Calculated properties

compound & symmetry & case & functional & remark & result \\
\hline
Fe2CoB2 & P4/mbm & - & DFT (PBEsol) & - & average DOS within approximately ±0.2 eV of the Fermi level 0.918 states/eV per atom; spin polarization P close to the Fermi level -27.61 %; G_VRH 128.1 GPa; Hill Young's modulus EH 331.7 GPa; C11 399.3 GPa; C12 195.3 GPa \\
GdPdAl & P-62m & (10-10) surface plane, 6.2 Å thin film & DFT (PBEsol) & - & work function 2.89 eV \\
CrMnRuSb & F-43m & (110) surface plane, 8.6 Å thin film & DFT (r2SCAN) & - & magnetization M 2.00 μ_B/atom \\
In2GaP2As & P-3m1 & neutral P vacancy, 24-atom cell, from the pure elements & MACE-MPA-0 (machine-learned potential) & - & energy of formation 0.03 eV \\
Ag5Cu & P4/mmm & (110) surface plane, 6.0 Å thin film & DFT (r2SCAN) & - & theoretical band gap 0.00 eV \\
HoFe3BC & P63/mmc & - & PET-OMat-S (machine-learned potential) & - & K0 219 GPa \\
Ag3PSe4 & Pmn21 & Sn substitutional on Ag (site 1 of 2), x_Sn = 16.7% & DFT (PBEsol) & - & theoretical widest band gap in the vicinity of the Fermi level 0.349 eV; theoretical highest occupied to lowest unoccupied eigenvalue gap 0.000 eV \\
L10 VIr & P4/mmm & Ta substitutional on vanadium, 1 in every 16 substituted & hybrid DFT (HSE06) & - & average DOS within approximately ±0.4 eV of the Fermi level 0.701 states/eV per atom \\
ScV3Ru4 & P4/mmm & Mn substituting for V (site 2 of 3), 1 in 12 & DFT (PBEsol) & - & average DOS within approximately ±0.4 eV of the Fermi level 1.030 states/eV per atom; spin polarization P close to the Fermi level 3.53 %; total spin magnetic moment of the cell 4.855 μB; largest local spin magnetic moment μ_spin 3.619 μB \\
BaZrIr & P4/nmm & (100) surface plane, 7.0 Å thin film & r2SCAN+SOC & - & work function 2.82 eV \\
YSc2Ir3 & P4/mmm & - & PET-OMat-S (machine-learned potential) & - & K0 148 GPa \\
CaZnSn & Pnma & (001) surface plane, 4.0 Å thin film & AM05 & - & ionization potential (IP) 2.35 eV \\
ScCuZnAl & F-43m & neutral Sc-on-Cu antisite, 32-atom cell & DFT (r2SCAN) & - & average DOS within approximately ±0.4 eV of the Fermi level 0.397 states/eV per atom \\
ScHfAg & Pnma & (110) surface plane, 8.5 Å thin film & r2SCAN+D3(BJ)-ATM & - & work function 3.39 eV \\
Ti11Sb5 & C2 & neutral Ti antisite on the Sb site (site 2 of 2), 32 atoms per supercell & DFT (r2SCAN) & - & mean outward NN displacement Δr around the defect -0.056 Å; maximum atomic displacement in the host lattice 0.264 Å \\
Ti5AlSb2 & I4/mcm & (101) surface, 6.9 Å film & PET-OMAD-S (machine-learned potential) & - & surface energy 1.68 J m⁻² \\
MgPd2Ag6 & C2/m & (001) surface plane, 6.0 Å thin film & DFT (r2SCAN) & - & ⟨dNN⟩ 2.792 Å; vertical distance between the film's topmost and bottommost nuclei 4.097 Å; minimum interatomic distance 2.715 Å \\
Y3CuAl5 & P-62m & (10-10) surface, 6.0 Å film & DFT (PBEsol) & - & work function 3.39 eV \\
HfWCr4 & F-43m & neutral Cr monovacancy, 24-atom supercell, elemental reference states & MS0 & - & energy of formation 2.60 eV \\
La2Y3GaSe4 & Cm & - & PET-OMAD-S (machine-learned potential) & - & K0 71 GPa \\
LiBa4B3N6 & Im-3m & - & hybrid DFT (HSE06) & - & effective mass of electrons 0.38 m_0 \\
beta1-Ni3Si & - & (311) surface plane, 7.3 Å thin film & DFT (LDA) & doubtful: it includes the strain energy of another functional's geometry & surface energy 2.80 J m⁻² \\
Zn2SiO4 phase II & - & Pd substitutional on Zn, 1 in every 12 substituted & DFT (PBEsol) & - & total spin magnetic moment of the cell 2 μB; largest local spin magnetic moment μ_spin 1.217 μB \\
Zr5NbC5 & C2/m & Na substitutional on Zr (site 1 of 3), 1 in every 15 substituted & PET-OMAD-S (machine-learned potential) & - & substitutional energy 3.77 eV \\